DFT results

crystal, case, theory, remark, mean energy of the second-lowest minority-spin V d level in the conduction band above the valence band edge [eV], band bottom of the second-lowest minority spin V d resonance in the conduction band relative to E_V [eV], top of the second-lowest minority-spin V d level in the conduction band above the valence band edge [eV], "filling of the second minority-spin V d level counted up from the lowest, in the conduction band [%]", vanadium fraction of the second-lowest minority-spin V d-derived level in the conduction band [%]
β-Ga2O3 (C2/m) with V on 4.17% of the Ga sites (1.6×10²¹ cm⁻³), "periodic array of neutral dopants, site beside 6 O, at the undoped r2SCAN lattice, site symmetry m, no spin-orbit coupling", TASK on r²SCAN geometries, not checked against measurements, 6.77, 6.15, 8.14, 0.0, 59